a mean-field microkinetic model on optB88-vdW//rev-vdW-DF2 (worse than guessing on published processes) predicts that Mo-on-Mo(111) thermal ALD (precursor: Mo(N(CH3)2)4, reactant: H2O) (doses: 10 Pa for 2 s then 100 Pa for 10 s, with 5 s purges) (remark: this model missed its lab check; the model has no sink for the precursor's carbon, so any that stays limits growth; saturation is unsure, as dense layers rebuild the surface; no growth of Mo, with solid MoO2 favoured; that may be false, as this functional puts deposition too far uphill) has a net growth per cycle of molybdenum at a deposition temperature of 200 °C of 0.083 atoms/nm².